Simulation summary

According to harmonic transition-state theory on optB88-vdW//rev-vdW-DF2, the decomposition of surface-bound SiI2OCH3 to surface-bound CH3O and SiI2 on silicon-terminated NbSi2(10-12) (remark: the same calculation in rev-vdW-DF2 missed its lab check on barriers) has a log10 of the forward rate constant in s⁻¹ (200 °C) of 10.0, a log10 of the forward rate constant in s⁻¹ (300 °C) of 10.5 and a log10 of the forward rate constant in s⁻¹ (400 °C) of 10.8. According to harmonic transition-state theory on r²SCAN+rVV10//rev-vdW-DF2, SiCl2I* → SiClI* + Cl* on the Si-terminated Mo3Si(110) surface (remark: the same calculation in rev-vdW-DF2 missed its lab check on barriers) has a log10 of the forward rate constant in s⁻¹ (200 °C) of 8.5, a log10 of the forward rate constant in s⁻¹ (300 °C) of 9.3, a log10 of the forward rate constant in s⁻¹ (400 °C) of 9.8 and a log10 of the backward rate constant in s⁻¹ (300 °C, per site at unit coverages) of 10.1. At the harmonic transition-state theory on rev-vdW-DF2 level, the reaction acac* + H2O2* → Hacac* + OOH* on Ir(111) (Hacac: acetylacetone (enol), acac: acetylacetonate) (remark: this method missed its lab check on barriers; a lower minimum lies just before the saddle) shows a log10 of the forward rate constant in s⁻¹ (200 °C, per site at unit coverages) of 12.2, a log10 of the forward rate constant in s⁻¹ (300 °C, per site at unit coverages) of 12.4 and a log10 of the forward rate constant in s⁻¹ (400 °C, per site at unit coverages) of 12.6. At the harmonic transition-state theory on optB88-vdW//rev-vdW-DF2 level, the elementary step CNH2* → CNH* + H* on the Si-terminated (011) surface of MnP-type RhSi (axes b < a < c) (remark: the same calculation in rev-vdW-DF2 missed its lab check on barriers) shows a log10 of the forward rate constant in s⁻¹ (200 °C) of 3.6, a log10 of the forward rate constant in s⁻¹ (300 °C) of 5.2, a log10 of the forward rate constant in s⁻¹ (400 °C) of 6.3 and a log10 of the backward rate constant in s⁻¹ (300 °C, per site at unit coverages) of 3.6.